Calculated properties

Task: estimate the optB88-vdW//rev-vdW-DF2 result for the reaction Ru(C2H5)* → Ru* + C2H5* on Ru(10-11) (remark: the same calculation in rev-vdW-DF2 missed its lab check; an earlier saddle may be higher).
Answer: activation energy (Ea) relative to the adsorbed reactant state 0.55 eV

Task: estimate the RPBE//rev-vdW-DF2 result for dissociation of adsorbed cyclo[CH(SiCl₃)CHCHCHCH] into adsorbed Cp and adsorbed SiCl₃ on Ru/Si-terminated CsCl-type RuSi(110).
Answer: activation energy (Ea) relative to the adsorbed reactant state 2.31 eV and transition-state level on the energy profile, with the gas-phase reactant as zero 2.35 eV

Q: What does optB88-vdW//rev-vdW-DF2 give for the reaction Rh(CH2CHCH2)(CO)2* → Rh(CH2CCH2)(CO)2* + H* on Si-terminated MnP-type RhSi(011) (axes b < a < c) (remark: the same calculation in rev-vdW-DF2 missed its lab check; the barrier may be too low, as DFT didn't follow the whole path)?
A: The activation energy (Ea) relative to the adsorbed reactant state is 1.81 eV and the transition-state level on the energy profile, with the gas-phase reactant as zero is -0.92 eV.

Task: estimate the optB88-vdW//rev-vdW-DF2 result for H atom transfer from adsorbed CH₃CH to the Al-terminated Al₃Ti(110) surface, leaving CH₂CH* (remark: the same calculation in rev-vdW-DF2 missed its lab check).
Answer: activation energy (Ea) relative to the adsorbed reactant state 1.13 eV

Task: estimate the RPBE//rev-vdW-DF2 result for the elementary step Al(CH₃)₃F* → Al(CH₃)₂F* + CH₃* on Al-terminated γ-phase TiAl(110).
Answer: activation energy (Ea) relative to the adsorbed reactant state 0.33 eV

Task: estimate the rev-vdW-DF2 result for H loss from adsorbed Mo(NH)(CO) to give MoN(CO)* and H* on β-Mo₂N(001) with Mo/N termination (remark: this method missed its lab check).
Answer: activation energy (Ea) relative to the adsorbed reactant state 1.26 eV

Q: What does rev-vdW-DF2 give for the decomposition of surface-bound Al(CH₃)₃Cl to surface-bound Al(CH₃)₃ and chlorine adatom on Cu(111) (remark: this method missed its lab check; only an estimate, as no saddle converged)?
A: The activation energy (Ea) relative to the adsorbed reactant state is 0.17 eV.

Task: estimate the rev-vdW-DF2 result for the reaction CC(O)CHC(C)O* → CC(O)CHCO* + C* on Rh(211) (remark: this method missed its lab check; a much lower path may exist).
Answer: activation energy (Ea) relative to the adsorbed reactant state 1.52 eV

Q: What does optB88-vdW//rev-vdW-DF2 give for the reaction MoO2(CH3C(O)CC(CH3)O)(acac)* → MoO2(acac)* + CH3C(O)CC(CH3)O* on Mo(110) (acac: acetylacetonate) (remark: the same calculation in rev-vdW-DF2 missed its lab check; close to its periodic image, so may depend on the cell's size; the barrier may be too low, as DFT didn't follow the whole path; the barrier may be far too high, as the path may not begin at the reactant's lowest pose)?
A: The activation energy (Ea) relative to the adsorbed reactant state is 0.63 eV.

Q: What does RPBE//rev-vdW-DF2 give for CH₃CH* → CH₃C* + H* on Si-terminated TiSi(210) (b < c < a)?
A: The activation energy (Ea) relative to the adsorbed reactant state is 0.98 eV.

Q: What does optB88-vdW//rev-vdW-DF2 give for the reaction Zr(CH2)(CH3)* → Zr(CH3)* + CH2* on Si-terminated ZrSi2(021) (axes c < a < b) (remark: the same calculation in rev-vdW-DF2 missed its lab check; the barrier may be too low, as DFT didn't follow the whole path)?
A: The activation energy (Ea) relative to the adsorbed reactant state is 1.12 eV.

Task: estimate the r²SCAN+rVV10//rev-vdW-DF2 result for bond cleavage in adsorbed SiHF₃ yielding SiF₃* + H* on the Mo/Si termination of tetragonal MoSi₂(110) (remark: the same calculation in rev-vdW-DF2 missed its lab check; it probably has a faster way to split; DFT didn't follow the whole path; an earlier saddle may be higher).
Answer: activation energy (Ea) relative to the adsorbed reactant state 1.04 eV and transition-state level on the energy profile, with the gas-phase reactant as zero -0.16 eV

Task: estimate the r²SCAN+rVV10//rev-vdW-DF2 result for the reaction Ta(NH2)(HI)I* → Ta(NH2)I* + HI* on N-terminated ε-TaN(10-11) (remark: the same calculation in rev-vdW-DF2 missed its lab check; only an estimate, as no saddle converged).
Answer: activation energy (Ea) relative to the adsorbed reactant state 0.39 eV

Task: estimate the r²SCAN+rVV10//rev-vdW-DF2 result for the reaction SiH2Cl2* → SiH2Cl* + Cl* on Co/Si-terminated CoSi(100) precovered with 20.5 Co per nm² (1.17 nm² cell) (remark: the same calculation in rev-vdW-DF2 missed its lab check on clean surfaces' barriers; the energy of spin polarization is rev-vdW-DF2's; it may split as it lands; the saddle is mainly another motion than the bond's breaking; the slab's lower magnetic state isn't used; further bonds break past the saddle).
Answer: activation energy (Ea) relative to the adsorbed reactant state 0.16 eV

Q: What does optB88-vdW//rev-vdW-DF2 give for the decomposition of surface-bound H₂O to surface-bound OH and hydrogen adatom on W(110) (remark: the same calculation in rev-vdW-DF2 missed its lab check)?
A: The activation energy (Ea) relative to the adsorbed reactant state is 0.50 eV and the transition-state level on the energy profile, with the gas-phase reactant as zero is -0.22 eV.

Task: estimate the RPBE//rev-vdW-DF2 result for the decomposition of chemisorbed or physisorbed AlClF₂ to surface-bound AlF₂ and Cl on Al/Co-terminated CoAl(110).
Answer: activation energy (Ea) relative to the adsorbed reactant state 0.11 eV and transition-state level on the energy profile, with the gas-phase reactant as zero -1.06 eV

Task: estimate the rev-vdW-DF2 result for the surface step cyclo[CH(SiH)CHCHCHCH]* → cyclo[CH(Si)CHCHCHCH]* + H* on the Si-terminated C54-TiSi₂(111) surface (remark: this method missed its lab check).
Answer: activation energy (Ea) relative to the adsorbed reactant state 0.48 eV

Q: What does optB88-vdW//rev-vdW-DF2 give for the reaction Co(Cp)* → Co(cyclo[CCHCHCHCH])* + H* on Si-terminated CoSi2(111) precovered with 2.0 Co(Cp) per nm² (1.49 nm² cell) (remark: the same calculation in rev-vdW-DF2 missed its lab check on clean surfaces' barriers; only an estimate, as no saddle converged)?
A: The activation energy (Ea) relative to the adsorbed reactant state is 1.86 eV and the reverse activation energy relative to the separately adsorbed products is 1.40 eV.

Task: estimate the rev-vdW-DF2 result for the decomposition of chemisorbed or physisorbed CH₃N(CH₃)CHCH₂ to surface-bound CH₃N(CH₃)CCH₂ and H on Al/Ni-terminated NiAl(110) (remark: this method missed its lab check).
Answer: activation energy (Ea) relative to the adsorbed reactant state 1.02 eV and transition-state level on the energy profile, with the gas-phase reactant as zero 0.09 eV

Task: estimate the rev-vdW-DF2 result for the reaction Al(N(CH3)2)Cl* → Al(N(CH3)2)* + Cl* on Al-terminated θ-CuAl2(001) (remark: this method missed its lab check; the surface itself rearranges).
Answer: activation energy (Ea) relative to the adsorbed reactant state 0.78 eV

Q: What does rev-vdW-DF2 give for the reaction C2H2* → CHC* + H* on Si-terminated TaSi2(10-12) (remark: this method missed its lab check)?
A: The activation energy (Ea) relative to the adsorbed reactant state is 0.88 eV and the transition-state level on the energy profile, with the gas-phase reactant as zero is -1.75 eV.

Task: estimate the RPBE//rev-vdW-DF2 result for loss of a C atom from CNH₂* to the Al-terminated RuAl(100) surface, leaving NH₂* + C*.
Answer: activation energy (Ea) relative to the adsorbed reactant state 0.62 eV

Q: What does RPBE//rev-vdW-DF2 give for CH₃CH(CH₃)OH* dissociation to CH₃CH(CH₃)O* + H* on F/Ir(111) with 11.6 F atoms/nm² (1.03 nm² cell)?
A: The activation energy (Ea) relative to the adsorbed reactant state is 1.55 eV and the change in transition-state energy from the clean surface, with both energies relative to the gas is -0.21 eV.

Task: estimate the r²SCAN+rVV10//rev-vdW-DF2 result for the decomposition of surface-bound CH₂NH₂ to surface-bound CH₂NH and hydrogen adatom on Co(0001) (remark: the same calculation in rev-vdW-DF2 missed its lab check).
Answer: activation energy (Ea) relative to the adsorbed reactant state 1.01 eV

Q: What does RPBE//rev-vdW-DF2 give for the reaction CH4* → CH3* + H* on Si-terminated NbSi2(10-12) (remark: the surface itself rearranges)?
A: The activation energy (Ea) relative to the adsorbed reactant state is 1.38 eV and the transition-state level on the energy profile, with the gas-phase reactant as zero is 1.44 eV.

Task: estimate the r²SCAN+rVV10//rev-vdW-DF2 result for the reaction Ti(HI)(NH)I* → Ti(NH)I* + HI* on N/Ti-terminated TiN(100) (remark: the same calculation in rev-vdW-DF2 missed its lab check; the top lies below the separated reactants or products).
Answer: activation energy (Ea) relative to the adsorbed reactant state 0.20 eV

Task: estimate the r²SCAN+rVV10//rev-vdW-DF2 result for H atom transfer from adsorbed CH₂CHC to the Si-terminated Mo₃Si(110) surface, leaving CHCHC* (remark: the same calculation in rev-vdW-DF2 missed its lab check).
Answer: activation energy (Ea) relative to the adsorbed reactant state 0.82 eV

Q: What does rev-vdW-DF2 give for dissociation of adsorbed AlH₃(N(CH₃)₃) into adsorbed AlH₂(N(CH₃)₃) and an adsorbed H atom on the Al-terminated (110) surface of Al₃Ta (remark: this method missed its lab check; the saddle is mainly another motion than the bond's breaking; the top lies below the separated reactants or products)?
A: The activation energy (Ea) relative to the adsorbed reactant state is 0.12 eV and the transition-state level on the energy profile, with the gas-phase reactant as zero is -1.48 eV.

Task: estimate the optB88-vdW//rev-vdW-DF2 result for the reaction NiO(Cp)* → Ni(Cp)* + O* on Ni(111) (remark: the same calculation in rev-vdW-DF2 missed its lab check).
Answer: activation energy (Ea) relative to the adsorbed reactant state 0.21 eV

Q: What does RPBE//rev-vdW-DF2 give for CH₂C(CH₂)NC* → CH₂CCH₂* + CN* on Ni-terminated δ-Ni₂Si(100) (lattice parameters b < a < c)?
A: The activation energy (Ea) relative to the adsorbed reactant state is 1.30 eV.

Q: What does r²SCAN+rVV10//rev-vdW-DF2 give for the decomposition of chemisorbed or physisorbed Al(CH₃)₃Cl to surface-bound Al(CH₃)₃ and Cl on Al/Rh-terminated RhAl(110) (remark: the same calculation in rev-vdW-DF2 missed its lab check; a pose with a barely broken bond is lower)?
A: The activation energy (Ea) relative to the adsorbed reactant state is 0.21 eV.